Computed values

unsupported 8-cation-layer (011) slab cleaved from ferroelectric o-HfO2 (Pca21), polar axis c, 1×2 cell, with 3 × (F⁻ added on the positive face and O replaced by F on the negative face) per 74 Å² cell | r²SCAN+rVV10 (remark: not checked against measurements; it may have no barrier to the lower form; only metastable) | mean cation–anion bond length in cation layer 1 (numbered from the positively polarized face): 2.071 Å | mean cation–anion bond length in cation layer 2 (numbered from the positively polarized face): 2.138 Å | mean cation–anion bond length in cation layer 3 (numbered from the positively polarized face): 2.136 Å | mean cation–anion bond length in cation layer 4 (numbered from the positively polarized face): 2.140 Å | mean cation–anion bond length in cation layer 5 (numbered from the positively polarized face): 2.136 Å | mean cation–anion bond length in cation layer 6 (numbered from the positively polarized face): 2.130 Å
the asymmetric 12.7° tilt grain boundary about [110], (-6 6 7)/(-7 7 5) in fcc Cu | r²SCAN (remark: not checked against measurements; a lower structure may exist; may depend on the cell's size) | grain boundary energy: 0.61 J/m2